{"compound": "vacuum-separated HfO2 (011) slab containing 8 cation layers and constructed from the monoclinic structure (space group P21/c)", "system": "HF uptake: 1 per 37 Å² per face", "method": "r²SCAN+rVV10", "remark": "not checked against measurements", "effective coordination number in cation layer 1 (counted from the surface, mean of both faces)": 5.8, "effective coordination number in cation layer 2 (counted from the surface, mean of both faces)": 6.7, "effective coordination number in cation layer 3 (counted from the surface, mean of both faces)": 6.8, "effective coordination number in cation layer 4 (counted from the surface, mean of both faces)": 6.7}
{"compound": "a free-standing (001) film of 8 cation layers cut from tetragonal (P42/nmc) Hf0.5Zr0.5O2", "system": "indexed on a 3.6 × 3.6 × 5.2 Å cell, Hf and Zr in alternate planes, bare", "method": "r²SCAN+rVV10", "remark": "not checked against measurements", "effective coordination number in cation layer 1 (counted from the surface, mean of both faces)": 4.7, "effective coordination number in cation layer 2 (counted from the surface, mean of both faces)": 5.8, "effective coordination number in cation layer 3 (counted from the surface, mean of both faces)": 6.3, "effective coordination number in cation layer 4 (counted from the surface, mean of both faces)": 6.5}
{"compound": "a free-standing (110) film of 2 cation layers cut from rutile (P42/mnm) TiO2", "system": "bare", "method": "r²SCAN+rVV10", "remark": "not checked against measurements", "effective coordination number in cation layer 1 (counted from the surface, mean of both faces)": 4.9}
{"compound": "a free-standing (100) film of 6 cation layers cut from polar orthorhombic (Pca21) ZrO2", "system": "polar axis c, with 2 NH3 taken up on each face per 26 Å² cell", "method": "r²SCAN+rVV10", "remark": "not checked against measurements", "effective coordination number in cation layer 1 (counted from the surface, mean of both faces)": 5.4, "effective coordination number in cation layer 2 (counted from the surface, mean of both faces)": 6.1, "effective coordination number in cation layer 3 (counted from the surface, mean of both faces)": 6.5}
{"compound": "freestanding (010)-oriented film of θ-phase Al2O3 (C2/m, 5 cation layers thick)", "system": "11.8 x 2.9 x 5.6 Å reference cell for hkl, uncovered surfaces", "method": "r²SCAN+rVV10", "remark": "not checked against measurements; it may have no barrier to the lower form; only metastable", "effective coordination number in cation layer 1 (counted from the face with the higher vacuum level)": 3.5, "effective coordination number in cation layer 2 (counted from the face with the higher vacuum level)": 4.2, "effective coordination number in cation layer 3 (counted from the face with the higher vacuum level)": 4.8, "effective coordination number in cation layer 4 (counted from the face with the higher vacuum level)": 4.6, "effective coordination number in cation layer 5 (counted from the face with the higher vacuum level)": 3.4}